Crystal; Symmetry; System; Theory; Remark; Result
trigonal KAgHfF6; P312; neutral interstitial Ag (Ag(i)), 27-atom cell, from the pure elements; PBEsol; -; energy of formation 2.4 eV
α-nickel molybdate; -; Ir-on-Mo substitution (Ir(Mo)) (site 2 of 2), 1 in 4; r2SCAN; -; largest local spin magnetic moment μ_spin 1.706 Bohr magnetons
Sr2CoReO6; P21/c; -; BEEF-vdW; "not the ground state; doubtful: it includes the strain energy of another functional's geometry"; E_form -2.1 eV per atom
monoclinic Ga2Al2N3As; Cm; neutral Ga vacancy (V(Ga)) (site 4 of 4), 32-atom cell, from the pure elements; PBEsol; doubtful: it relaxed to a cell whose proportions differ from the given one's by over 8%; energy of formation 0.0 eV
rhombohedral Ba3Sc4O9; R-3m; -; MACE-MPA-0+D3(BJ) (machine-learned potential); -; cell volume per atom 15 A^3/atom
orthorhombic calcium fluoride; -; Sc-on-Ca substitution (Sc(Ca)), 1 in 8; HSE06; doubtful: it includes the strain energy of another functional's geometry; substitution energy 2.0 eV
(010) monoclinic CuBiO2 surface; C2/m; 7.2 Å film; r2SCAN; -; γ_surf 0.3 J m-2
tetragonal SrTaNO2; I4cm; C-on-N substitution (C(N)), 1 in 8; r2SCAN; -; substitution energy 4.3 eV
orthorhombic Hf2Ta4SiGe3; Amm2; -; PBEsol; -; cell volume per atom 17 A^3/atom
(001) cubic MnGa12 surface; Im-3; 7.5 Å film; HSE12s; doubtful; WF 4.2 eV
(100) tetragonal LaGa3Al surface; I4mm; 4.5 Å film; r²SCAN+SOC; doubtful; density of states N(E) averaged over approximately E_F ± 0.2 eV 0.704 states/eV per atom
Ba2ZnO2Cl2; C2/m; Sb substituting for Zn, 1 in 6; r2SCAN; -; "calculated widest DOS gap near the Fermi level E_F 2.139 eV; calculated E_gap (HOMO-LUMO) 1.228 eV"